First-principles data

W-Os-Pt compound WOsPt [#40]; r²SCAN; enthalpy of formation -0.14 eV/atom
Pb3InS3Br [P3m1]; r2SCAN+rVV10; enthalpy of formation -0.66 eV/atom
Th2Tc3Ga [Cmcm]; r²SCAN; enthalpy of formation -0.27 eV/atom
Te3Cl2 (tritellurium dichloride) [#13]; r2SCAN+D4; enthalpy of formation -0.36 eV/atom; vs measured: Te3Cl2 (P21/c): formation enthalpy = -154.14 kJ/mol (298.15 K, e.m.f.)
V4C3H [#166]; r²SCAN; enthalpy of formation -0.53 eV/atom
sodium barium vanadium oxide (NaBaV3O9) [#188]; r2SCAN+rVV10; enthalpy of formation -2.68 eV/atom
Sc-Ir-Al compound ScIrAl2 [#225]; PBE; enthalpy of formation -0.70 eV/atom
SrGa2 [P6/mmm]; r²SCAN; enthalpy of formation -0.60 eV/atom
potassium vanadium bromide (KVBr6) [#15]; r2SCAN+rVV10; enthalpy of formation -1.06 eV/atom
NaTa2Se4 [Imm2]; r²SCAN; enthalpy of formation -1.07 eV/atom
Rh-Be compound Rh2Be [#140]; PBEsol; enthalpy of formation -0.30 eV/atom
Mg-Ag-Bi compound Mg4Ag3Bi [#123]; r²SCAN; enthalpy of formation -0.14 eV/atom
Rh-In-Pb compound Rh3InPb2 [#187]; r2SCAN+rVV10; enthalpy of formation -0.23 eV/atom
potassium actinium iodide (K3AcI6) [#148]; r2SCAN+rVV10; enthalpy of formation -1.69 eV/atom
lithium tungsten oxide (Li4WO5) [#8]; r2SCAN+U; enthalpy of formation -2.36 eV/atom
TiSb12O20 [#197]; r²SCAN; enthalpy of formation -1.50 eV/atom
barium indium telluride (BaIn2Te4) [#66]; r2SCAN+rVV10; enthalpy of formation -0.96 eV/atom
NaCuCo2O4 [P-3m1]; r2SCAN+U; enthalpy of formation -1.29 eV/atom
yellow thallium(I) iodide; rev-vdW-DF2; enthalpy of formation -0.64 eV/atom; vs measured: formation enthalpy = -29.7 kcal/mol, or -0.644 eV/atom (298 K)
KAuPo [#51]; r2SCAN+rVV10; enthalpy of formation -0.58 eV/atom
platinum indium selenide (Pt2InSe3) [#164]; r2SCAN+rVV10; enthalpy of formation -0.51 eV/atom
lead thorium selenide (PbThSe) [#63]; r²SCAN; enthalpy of formation -1.12 eV/atom
6R-PbI2 [R-3m]; r2SCAN+rVV10; enthalpy of formation -0.73 eV/atom; vs measured: PbI2 (P-3m1): formation enthalpy = -175.48 kJ/mol (298 K)
Nd2Ti3O9 [C2/c]; r²SCAN; enthalpy of formation -3.53 eV/atom
1T-titanium ditelluride [#164]; r2SCAN+rVV10; enthalpy of formation -0.83 eV/atom; vs measured: formation enthalpy = -50.9 kcal/mol, or -0.736 eV/atom
Cs2S (caesium sulfide) [#62]; r2SCAN+rVV10; enthalpy of formation -1.28 eV/atom; vs measured: formation enthalpy = -360 kJ/mol (298 K)
Cs2SiCl6 [Fm-3m]; r2SCAN+rVV10; enthalpy of formation -1.89 eV/atom
BaP2TeO8 [#5]; r²SCAN; enthalpy of formation -2.30 eV/atom
Li-Ag-In compound LiAgIn2 [#216]; r²SCAN; enthalpy of formation -0.15 eV/atom
La-Ac-In compound La2AcIn [#63]; r2SCAN+rVV10; enthalpy of formation -0.35 eV/atom
Ti-Nb-Al compound TiNb2Al [#131]; r²SCAN; enthalpy of formation -0.23 eV/atom
PtTl2 [I4/mcm]; r²SCAN; enthalpy of formation -0.10 eV/atom